DFT results

Cu on In's site with added H near the interface of amorphous HfO2 on amorphous In2O3, 3.2 Å into the amorphous In2O3 from interface 1 / HSE06 (remark: one site in one model; shallow levels aren't counted; includes a wider rearrangement of the stack; a more oxidized form may be more stable; its depth differs with its charge) / stable charge with the Fermi level at the VBM of amorphous In2O3: 4 e / stable charge with the Fermi level at the CBM of amorphous In2O3: 0.00 e